monoclinic ordered Ge<sub>0.25</sub>Si<sub>0.75</sub>O<sub>2</sub> (#10) (-2.4% uniaxial strain along [100]) was studied in PBEsol, where its lattice constant a equals 4.145 Å, its lattice constant b equals 2.743 Å, its lattice constant c equals 8.610 Å, its density equals 4.833 g/cm³, its mean distance to the nearest neighbour equals 1.790 Å and its shortest distance from Ge to its first shell of neighbours equals 1.843 Å.
Within PBE, Pt2Ni2GeSi3 (P4mm) (+2% biaxial strain in the (001) plane) is found to have a lattice constant a of 3.425 Å, a lattice constant c of 9.689 Å, a density of 9.705 g/cm³, a mean distance to the nearest neighbour of 2.331 Å, a shortest distance from Pt to its first shell of neighbours of 2.386 Å and a longest distance from Pt to its first shell of neighbours of 2.989 Å.
Within PBEsol, monoclinic GePdPtSi (#6) is found to have a lattice constant a of 5.687 Å, a lattice constant b of 3.575 Å, a lattice constant c of 6.049 Å, a density of 10.86 g/cm³, a mean distance to the nearest neighbour of 2.458 Å and a β of the conventional cell of 90.13 °.
cubic CCd<sub>2</sub>Co<sub>3</sub> (#212) was studied in PBE, where its lattice constant a equals 6.690 Å.
orthorhombic TiW (#65) (-1% biaxial strain in the (001) plane) was studied in PBEsol, where its lattice constant a equals 3.107 Å, its lattice constant b equals 4.463 Å, its lattice constant c equals 4.476 Å, its density equals 12.40 g/cm³, its mean distance to the nearest neighbour equals 2.719 Å and its shortest distance from W to its first shell of neighbours equals 2.719 Å.
Within PBE, hexagonal Al<sub>2</sub>Nb (#181) (at 4.5 GPa) is found to have a lattice constant a of 4.954 Å, a lattice constant c of 6.943 Å, a density of 4.959 g/cm³, a mean distance to the nearest neighbour of 2.708 Å and a mean distance from the Al site to its 10 nearest neighbours of 2.807 Å.
rhombohedral HfNi<sub>2</sub>O<sub>6</sub>Ti (#146) (+1.6% biaxial strain in the (0001) plane) was studied in r2SCAN, where its lattice constant a equals 5.244 Å, its lattice constant c equals 13.57 Å, its density equals 6.777 g/cm³, its mean distance to the nearest neighbour equals 1.981 Å, its shortest distance from Ni to its first shell of neighbours equals 2.046 Å and its longest distance from Ni to its first shell of neighbours equals 2.154 Å.
rhombohedral Cl<sub>3</sub>Cr was studied in r²SCAN+rVV10, where its lattice constant a equals 5.960 Å, its lattice constant c equals 17.24 Å, its density equals 2.976 g/cm³, its mean distance to the nearest neighbour equals 2.345 Å, its shortest distance from Cl to its first shell of neighbours equals 2.345 Å and its longest distance from Cl to its first shell of neighbours equals 2.347 Å. As measured, it has a = 6 Å (FeCl3 type). As measured, Cl3Cr (hexagonal) has a density of 2.87 g/cm³ (298 K).
orthorhombic Au<sub>4</sub>In<sub>3</sub>Sn (#25) (-3% biaxial strain in the (010) plane) was studied in PBE, where its lattice constant a equals 3.721 Å, its lattice constant b equals 4.537 Å, its lattice constant c equals 10.33 Å, its density equals 11.91 g/cm³, its mean distance to the nearest neighbour equals 2.780 Å and its shortest distance from Sn to its first shell of neighbours equals 2.798 Å.
Within PBE, rhombohedral NbSc<sub>2</sub>Se<sub>6</sub>Ta (#146) (at 2 GPa) is found to have a lattice constant a of 6.255 Å, a lattice constant c of 19.36 Å, a density of 6.361 g/cm³, a mean distance to the nearest neighbour of 2.641 Å, a shortest distance from Sc to its first shell of neighbours of 2.644 Å and a longest distance from Sc to its first shell of neighbours of 2.669 Å.
trigonal Cu<sub>2</sub>GaInO<sub>4</sub> (#164) (-1.2% biaxial strain in the (0001) plane) was studied in PBE, where its lattice constant a equals 3.153 Å, its lattice constant c equals 11.74 Å, its density equals 6.169 g/cm³, its mean distance to the nearest neighbour equals 1.926 Å, its shortest distance from O to its first shell of neighbours equals 1.862 Å and its longest distance from O to its first shell of neighbours equals 2.065 Å.
Within PBEsol, tetragonal LaNaO<sub>6</sub>Ti<sub>2</sub> (#121) (+2.4% biaxial strain in the (001) plane) is found to have a lattice constant a of 5.535 Å, a lattice constant c of 7.678 Å, a density of 4.993 g/cm³, a mean distance to the nearest neighbour of 2.065 Å, a shortest distance from La to its first shell of neighbours of 2.484 Å and a longest distance from La to its first shell of neighbours of 2.767 Å.